Calculated properties

| Formula | Symmetry | System | Theory | Remark | Result |
|---|---|---|---|---|---|
| AlSb | F-43m | recoiling Al atom, bonded to 4 Sb, 144-atom cell at 0 K, kicked about 3° off [-1-1-1], 68° from pointing at a bonded neighbour, on a line that passes 2.3 Å from the Sb atom 4.6 Å ahead, one trajectory after a recoil of 24.8 eV | PBEsol on r2SCAN geometries | not checked against measurements; may depend on the cell's size, as an interstitial ended nearer an image of its vacancy; run without spin, though a magnetic state lies lower | stored energy E_stored of the displacement damage after structural relaxation 3.80 eV |
| SiO2 | - | silicon recoil atom, alpha-quartz lattice, 180-atom simulation box at 0 K, [-0.41 0.18 0.24 -1] recoil from a site 4-fold coordinated by O, 51° off head-on with a bonded neighbor, O atom 1.1 Å along and 1.2 Å off the launch line | r2SCAN molecular dynamics | not checked against measurements | total formation energy of the relaxed defects left by a recoil of 32.6 eV 9.51 eV; total formation energy of the relaxed defects left by a recoil of 35.7 eV 10.76 eV; total formation energy of the relaxed defects left by a recoil of 39.1 eV 17.91 eV; total formation energy of the relaxed defects left by a recoil of 42.8 eV 18.62 eV |
| BN | F-43m | boron recoil atom, PKA bonded to 4 N, 184-atom supercell, T = 0 K, recoil about 3° off [-1-1-1] and 68° from the direction to a bonded neighbor, impact parameter 0.2 Å with the N atom 4.7 Å ahead, single trajectory at a PKA energy of 61.6 eV | PBEsol on r2SCAN geometries | not checked against measurements | stored energy E_stored of the displacement damage after structural relaxation 14.06 eV |